Computed values

baddeleyite-type hafnia, Ta_Hf-Al_Hf associate, charge -1, spin 1/2, about C1 symmetry, nucleus: Hf with 7 O at 2.03 to 2.25 Å, 3.38 Å from the atom with the most spin by r²SCAN on HSE06 geometries (remark: hardly checked against measurements for such a metal; the isotropic part lacks core polarization) => Hf-177 isotropic HFCC 22.8 MHz, dipolar ¹⁷⁷Hf hyperfine coupling constant T (A∥ = a_iso + 2T) -0.42 MHz